DFT results

compound & case & functional & remark & nuclear quadrupole coupling constant C_Q of ⁶⁷Zn [MHz] \\
\hline
amorphous In-Zn mixed oxide with a molar In-to-Zn ratio of 1:3 & Zn atom (bonded to 4 O; 3.91 Å from the defect) at an O vacancy holding one H (charge -1; as H on metal; the missing O was bonded to 1 In and 3 Zn; nearest metals Zn at 2.0 Å, Zn at 2.1 Å, Zn at 2.4 Å, In at 2.5 Å and Zn at 3.1 Å) & LAK on r2SCAN geometries & such values missed their lab check; a learned potential made the glass; it may ionize in a larger cell; metals trap two of the electrons, and in HSE06 such forms are almost never as stable as charge +1; includes a lasting rearrangement of the glass & -15.7 \\
amorphous InGaZnO4 (a-InGaZnO4) & Zn atom (bonded to 4 O; 3.84 Å from the defect) at an O vacancy (charge +2; the missing O was bonded to 2 Ga and 1 Zn; nearest metals Zn at 1.8 Å, Ga at 2.2 Å, Ga at 2.3 Å, Zn at 2.9 Å and Zn at 3.4 Å) & HSE06 on r2SCAN geometries & such values missed their lab check; a learned potential made the glass & 24.6 \\